First-principles data

melt-quenched amorphous HfSiZrON (29 at.% Hf, 5.7 at.% Si, 3 at.% Zr, 36.1 at.% O and 26.2 at.% N) by r²SCAN+rVV10 (remark: a learned potential made the glass) -> density (d) 8.632 g/cm^3, Young's modulus 149 GPa, ⟨CN_cation⟩ 5.67, average distance between bonded atoms 2.087 Å, formation energy E_f -2.70 eV atom⁻¹
melt-quenched amorphous Se-As-Sb (23 at.% As and 19 at.% Sb, balance Se) by DFT-r2SCAN (remark: a learned potential made the glass) -> total dielectric constant (electronic + ionic) 18.4